Simulation summary

LAK on r2SCAN geometries gives rutile GeO2:H (P42/mnm) with H_O on 1.04% of O sites, 7.5×10²⁰ cm⁻³ (non-SOC calculation, ordered array of neutral impurities, host at its undoped r2SCAN lattice constants) (remark: the same calculation in HSE06 missed its lab check) a calculated band-gap change ΔE_g for jellium electron doping of the pure host to the same carrier concentration of 0.003 eV, an upward shift of the absorption onset energy (pristine host, same electron density, uniform neutralising background) of 1.027 eV, a conductivity effective mass of the undoped host with an equal electron concentration in jellium of 0.415 mₑ and a bare plasma frequency ω_p of the dopant-free host with equally many electrons in jellium of 1.57 eV.
TASK on r2SCAN geometries gives F-43m AlP containing 3.8×10²⁰ cm⁻³ of Si_Al defects (1.56% of Al sites) (non-SOC calculation, ordered array of neutral impurities, host at its undoped r2SCAN lattice constants) (remark: the same calculation in HSE06 missed its lab check) a calculated band-gap change ΔE_g for jellium electron doping of the pure host to the same carrier concentration of -0.026 eV, a conductivity effective mass of the undoped host with an equal electron concentration in jellium of 0.371 mₑ and a bare plasma frequency ω_p of the dopant-free host with equally many electrons in jellium of 1.19 eV.
TASK on r2SCAN+rVV10 geometries predicts that Cl-doped 2H-WSe2 (P63/mmc) with 1% of Se sites substituted (3.2×10²⁰ cm⁻³) (periodically doped bulk layered solid, neutral dopants, cell held at the pristine r2SCAN+rVV10 size and shape, no spin-orbit interaction) (remark: the same calculation in HSE06 missed its lab check) has a calculated band-gap change ΔE_g for jellium electron doping of the pure host to the same carrier concentration of -0.003 eV, a conductivity effective mass of the undoped host with an equal electron concentration in jellium of 0.573 mₑ and a bare plasma frequency ω_p of the dopant-free host with equally many electrons in jellium of 0.881 eV.
HSE06 on r2SCAN geometries gives F-43m AlP containing 3.8×10²⁰ cm⁻³ of Te_P defects (1.56% of P sites) (non-SOC calculation, ordered array of neutral impurities, host at its undoped r2SCAN lattice constants) (remark: this method missed its lab check) a calculated band-gap change ΔE_g for jellium electron doping of the pure host to the same carrier concentration of -0.024 eV, a conductivity effective mass of the undoped host with an equal electron concentration in jellium of 0.371 mₑ and a bare plasma frequency ω_p of the dopant-free host with equally many electrons in jellium of 1.19 eV.